First-principles data

Within GGA-PBEsol, tetragonal VHg₅Ag₂ in I4/mmm is found to have a transverse sound velocity vt of the polycrystalline aggregate of 1.209 km/s and a Debye temperature (elastic) of 152.3 K.
hexagonal CeZnGe in P6₃/mmc was studied in GGA-PBEsol, where its transverse sound velocity vt of the polycrystalline aggregate equals 2.895 km/s and its Debye temperature (elastic) equals 346.3 K.
Hf3NbN4 in Fmmm was studied in PET-OMat-S (machine-learned potential), where its transverse sound velocity vt of the polycrystalline aggregate equals 3.173 km/s and its Debye temperature (elastic) equals 466.9 K.
monoclinic Ga₂Al₂NP₃ in Cm was studied in GGA-PBEsol, where its transverse sound velocity vt of the polycrystalline aggregate equals 3.977 km/s and its Debye temperature (elastic) equals 508.2 K.
Within GGA-PBEsol, tetragonal Co₃Al₄ in I4/mmm is found to have a transverse sound velocity vt of the polycrystalline aggregate of 3.589 km/s and a Debye temperature (elastic) of 516.4 K.
Within r²SCAN, monoclinic CaSnSb₂O₈ in C2/m is found to have a transverse sound velocity vt of the polycrystalline aggregate of 3.800 km/s and a Debye temperature (elastic) of 544.2 K.
tetragonal MnPd₂Pt₉ in P4/mmm was studied in r²SCAN, where its transverse sound velocity vt of the polycrystalline aggregate equals 1.960 km/s and its Debye temperature (elastic) equals 266.1 K.
monoclinic Sc₃SbTe₂ in C2/m (C2/m ordering) was studied in PET-OMat-S (machine-learned potential), where its transverse sound velocity vt of the polycrystalline aggregate equals 2.269 km/s and its Debye temperature (elastic) equals 255.7 K.
Co3Al3Si in R-3m was studied in HSE, where its transverse sound velocity vt of the polycrystalline aggregate equals 4.235 km/s and its Debye temperature (elastic) equals 606.4 K.
tetragonal NiAgIr₆ in P4/mmm was studied in HSE, where its transverse sound velocity vt of the polycrystalline aggregate equals 2.524 km/s and its Debye temperature (elastic) equals 348.1 K.
Within PET-MAD-S 1.6 (machine-learned potential), triclinic YScTl₂Se₄ in P1̄ (P1̄ ordering) is found to have a transverse sound velocity vt of the polycrystalline aggregate of 2.030 km/s and a Debye temperature (elastic) of 221.4 K.
Within GGA-PBEsol, tetragonal Ti₂TaNbNi₂Al₁₀ in I4/mmm is found to have a transverse sound velocity vt of the polycrystalline aggregate of 3.796 km/s and a Debye temperature (elastic) of 509.1 K.
tetragonal Co₁₅AgSn₄ in P4/mmm was studied in GGA-PBEsol, where its transverse sound velocity vt of the polycrystalline aggregate equals 2.682 km/s and its Debye temperature (elastic) equals 387.8 K.
Within GGA-PBEsol, monoclinic Cu₂InAlO₄ in P2/m is found to have a transverse sound velocity vt of the polycrystalline aggregate of 3.051 km/s and a Debye temperature (elastic) of 448.8 K.
Within GGA-PBEsol, B2 nickel monoaluminide in Pm3̄m is found to have a transverse sound velocity vt of the polycrystalline aggregate of 3.614 km/s and a Debye temperature (elastic) of 529.0 K.
Cu2HgGeSe2Te2 in Amm2 was studied in PET-MAD-S 1.6 (machine-learned potential), where its transverse sound velocity vt of the polycrystalline aggregate equals 1.814 km/s and its Debye temperature (elastic) equals 204.4 K.
triclinic Hg₂Zn₃Se₂STe₂ in P1 (P1 configuration, 59% heteroatomic pairs) was studied in SevenNet-l3i5 (machine-learned potential), where its transverse sound velocity vt of the polycrystalline aggregate equals 1.635 km/s and its Debye temperature (elastic) equals 180.3 K.
tetragonal Fe₅BGe₂ in I4/mcm (at the lattice parameters of Fe₅BSi₂) was studied in r²SCAN, where its transverse sound velocity vt of the polycrystalline aggregate equals 3.438 km/s and its Debye temperature (elastic) equals 523.8 K.
orthorhombic Ti₃TaNb₂GeSi₂ in Ima2 was studied in PET-OMAD-S (machine-learned potential), where its transverse sound velocity vt of the polycrystalline aggregate equals 3.213 km/s and its Debye temperature (elastic) equals 426.3 K.
monoclinic Ba₂LuBiO₆ in C2/m was studied in BEEF-vdW, where its transverse sound velocity vt of the polycrystalline aggregate equals 2.458 km/s and its Debye temperature (elastic) equals 324.0 K.
monoclinic BaSb₃ in P2₁/c was studied in GGA-PBEsol, where its transverse sound velocity vt of the polycrystalline aggregate equals 1.310 km/s and its Debye temperature (elastic) equals 134.0 K.
tetragonal Ni₉ZnSn₂ in P4/mmm was studied in GGA-PBEsol, where its transverse sound velocity vt of the polycrystalline aggregate equals 2.908 km/s and its Debye temperature (elastic) equals 424.0 K.